Simulation summary

[PBEsol on HSE06 geometries] nitrided SiO2 on Si(001), regular Si-Si bond with added O (charge 0; 1.1 Å into the Si from the interface; nearest its centre are O at 0.2 Å, Si at 1.6 Å and Si at 1.6 Å) in a stack (remark: atoms' shifts narrowly missed their lab check; one small model of the interface): Si 2p ΔBE due to the defect (initial state, single atom, r = 4.0 Å from the defect centre) = 0.03 eV, Si 2p ΔBE due to the defect (initial state, single atom, r = 4.1 Å from the defect centre) = -0.13 eV, O 1s ΔBE due to the defect (initial state, single atom, r = 4.5 Å from the defect centre) = -0.01 eV
[PBEsol on HSE06 geometries] HfO₂/SiO₂ gate stack on Si₀.₇₅Ge₀.₂₅(001) biaxially strained to Si, Si vacancy with added 3 H (charge -1; 3.2 Å into the Si0.75Ge0.25 from the Si0.75Ge0.25/SiO2 interface at the channel's upper face; nearest its centre are H at 1.0 Å, H at 1.1 Å and H at 1.2 Å) in a stack (remark: atoms' shifts narrowly missed their lab check; one small model of the interface; the alloy is an ordered stand-in): Si 2p ΔBE due to the defect (initial state, single atom, r = 4.6 Å from the defect centre) = -0.23 eV, Si 2p ΔBE due to the defect (initial state, single atom, r = 4.7 Å from the defect centre) = -0.21 eV, O 1s ΔBE due to the defect (initial state, single atom, r = 4.8 Å from the defect centre) = -0.19 eV, O 1s ΔBE due to the defect (initial state, single atom, r = 5.0 Å from the defect centre) = -0.23 eV
[PBEsol on HSE06 geometries] layer of SiO₂ on top of Si₃N₄, interstitial O (charge +1; spin moment 1 μB; 0.6 Å into the amorphous Si3N4 from the interface; nearest its centre are O at 0.0 Å, Si at 1.6 Å and Si at 1.6 Å) in a stack (remark: atoms' shifts narrowly missed their lab check; one small model of the interface): defect-induced initial-state Si 2p binding-energy shift for one atom 1.6 Å from the defect center (lower-valued of 2 site types at that distance) = 0.51 eV, initial-state Si 2p BE shift due to the defect for the atom with the higher of 2 distinct values 1.6 Å from its center = 0.83 eV, N 1s ΔBE due to the defect (initial state, single atom, r = 2.5 Å from the defect centre) = 2.69 eV, defect-induced initial-state O 1s binding-energy shift for one atom 2.5 Å from the defect center (lower-valued of 2 site types at that distance) = 0.21 eV, initial-state O 1s BE shift due to the defect for the atom with the higher of 2 distinct values 2.5 Å from its center = 0.40 eV, N 1s ΔBE due to the defect (initial state, single atom, r = 2.7 Å from the defect centre) = 0.44 eV